Computed values

MACE-MPA-0 (machine-learned potential) predicts that In3GaAl2N6 in #8 ((001) biaxial strain, ε = -2.4%) has a strain-induced change in total energy of 12.01 meV atom⁻¹ and a ⟨σ∥⟩ (tension positive) of -6.251 GPa.

DFT (PBEsol) predicts that an atomically thin sheet of TiSnSe4 (biaxial in-plane strain ε = +1.6%) has a strain-induced change in total energy of 4.049 meV atom⁻¹ and a mean normal membrane stress (tension positive) of 1.171 N/m.

RPBE gives 4H-silicon carbide (+2.4% biaxial strain in (0001), no Poisson relaxation) a strain-induced change in total energy of 20.98 meV atom⁻¹ and a ⟨σ∥⟩ (tension positive) of 12.39 GPa.

DFT (PBEsol) gives WCrO6 in P21 (+5.4% shear strain between [001] and [100]) a strain-induced change in total energy of 6.429 meV atom⁻¹ and a τ_shear of 2.929 GPa.

PET-OMAD-S (machine-learned potential) predicts that Nb4C3Si MAX phase (applied [0001]–[1-100] shear of +3.6%) has a strain-induced change in total energy of 8.643 meV atom⁻¹ and a τ_shear of 6.224 GPa.

PET-OMat-S (machine-learned potential) predicts that Sn2GePb5 in P3m1 (-0.75% uniaxial strain along [0001]) has a strain-induced change in total energy of 0.318 meV atom⁻¹ and a longitudinal stress in uniaxial tension (+) or compression (−) of -0.348 GPa.

DFT (PBE) gives Sn3Ge4Te7 in C2/m (+1.5% biaxial strain in the (010) plane) a strain-induced change in total energy of 3.712 meV atom⁻¹ and a ⟨σ∥⟩ (tension positive) of 1.348 GPa.

MACE-MPA-0 (machine-learned potential) gives ScNi6C2Te2 in #6 ((100) biaxial strain, ε = +1.2%) a strain-induced change in total energy of 1.181 meV atom⁻¹ and a ⟨σ∥⟩ (tension positive) of 1.100 GPa.